WC predicts that the hafnium titanium niobium nitride Hf2Ti3NbN6 in P-3m1, trigonal (remark: doubtful: it includes the strain energy of another functional's geometry) has an E_f of -2.0 eV atom⁻¹.
PBEsol predicts that the Mo-Ru-Co compound MoRu2Co in P4/mmm, tetragonal has an E_f of 0.0 eV atom⁻¹.
PET-OMAD-S (machine-learned potential) gives K2MgSiS4 in I-42m, tetragonal an E_f of -1.2 eV atom⁻¹.
LDA gives LiAgAl2Te3Se in Cm, monoclinic (remark: doubtful: it includes the strain energy of another functional's geometry) an E_f of -0.5 eV atom⁻¹.
PET-MAD-S 1.6 (machine-learned potential) gives In2Ga2NSb3 in P3m1, trigonal an E_f of 0.2 eV atom⁻¹.
LDA predicts that AgIn2AsS2 in I-4m2, tetragonal has an E_f of -0.4 eV atom⁻¹.
PBEsol gives the sodium lanthanum tantalum sulfide NaLa2TaS6 in P21/c, monoclinic an E_f of -1.7 eV atom⁻¹.
LDA+SOC gives the magnesium mercury sulfide MgHgS2 in P3m1, trigonal an E_f of -0.9 eV atom⁻¹.
r2SCAN-L gives Ba2CoSbO6 in Fm-3m, cubic (remark: not the ground state) an E_f of -2.1 eV atom⁻¹.
r²SCAN predicts that the rubidium silver sulfide RbAgS in P63/mmc, hexagonal has an E_f of -0.8 eV atom⁻¹.
SCAN+rVV10 gives the Mg-Hf-Zr-Pt compound Mg2HfZrPt4 in P4/mmm, tetragonal (remark: doubtful: it includes the strain energy of another functional's geometry) an E_f of -1.2 eV atom⁻¹.
LDA predicts that the V-Cr-Fe compound V2CrFe in Fm-3m, cubic has an E_f of -0.2 eV atom⁻¹.
WC predicts that AlSiP in R3m, rhombohedral (remark: doubtful: it includes the strain energy of another functional's geometry) has an E_f of -0.3 eV atom⁻¹.
PET-OMat-S (machine-learned potential) gives the calcium hafnium antimonide CaHfSb in P4/nmm, tetragonal an E_f of -0.7 eV atom⁻¹.
HSE06 gives Ti3P4 in Pnma an E_f of -0.9 eV atom⁻¹.
LDA gives AlGa2N3 in Imm2 an E_f of -1.1 eV atom⁻¹.
rMS-RPBEl gives the hafnium tin lead arsenide Hf4SnPbAs6 in I-42m, tetragonal an E_f of -0.5 eV atom⁻¹.
PET-MAD-S 1.6+D3(BJ) (machine-learned potential) gives PCl3 in P63 an E_f of -0.9 eV atom⁻¹.
PET-OMat-S (machine-learned potential) gives the Hf-Ti-W-Zn compound HfTi5W2Zn4 in I4/mmm, tetragonal an E_f of -0.2 eV atom⁻¹.
PBEsol predicts that the Ti-Ir compound TiIr3 in P63/mmc, hexagonal has an E_f of -0.7 eV atom⁻¹.
HSE06 gives the magnesium mercury zinc oxide Mg4HgZnO6 in C2/m, monoclinic an E_f of -2.0 eV atom⁻¹.
HSE06 predicts that the Ba-La-Au-Sn compound BaLaAu2Sn2 in P-3m1, trigonal (remark: doubtful: it includes the strain energy of another functional's geometry) has an E_f of -0.8 eV atom⁻¹.
WC gives the zirconium ruthenium platinum silicide Zr2Ru3PtSi3 in Amm2, orthorhombic (remark: doubtful: it includes the strain energy of another functional's geometry) an E_f of -0.8 eV atom⁻¹.
r²SCAN gives the Fe-Ir-Rh compound FeIr2Rh in I-4m2, tetragonal an E_f of -0.1 eV atom⁻¹.
HSE06 gives InGa2BP3Sb in Amm2, orthorhombic an E_f of -0.2 eV atom⁻¹.
SCAN predicts that InGaAlAs3 in Cm (remark: doubtful: it includes the strain energy of another functional's geometry) has an E_f of -0.4 eV atom⁻¹.
vdW-DF2 predicts that h-yttrium indium oxide has an E_f of -2.9 eV atom⁻¹.
PBEsol gives MgCdZnTeSe2 in Pm an E_f of -0.7 eV atom⁻¹.
r²SCAN predicts that the yttrium gold fluoride YAuF6 in R-3, rhombohedral (remark: doubtful: it relaxed to a cell whose proportions differ from the given one's by over 8%) has an E_f of -2.6 eV atom⁻¹.
PBEsol+D3 predicts that the indium aluminum gallium selenide In2AlGaSe4 in C2, monoclinic (remark: doubtful: it relaxed to a cell whose proportions differ from the given one's by over 8%) has an E_f of -0.6 eV atom⁻¹.
LDA predicts that the La-Al compound La3Al in Pm-3m, cubic has an E_f of -0.2 eV atom⁻¹.
BEEF-vdW gives AgAsO3 in C2/m, monoclinic an E_f of -0.9 eV atom⁻¹.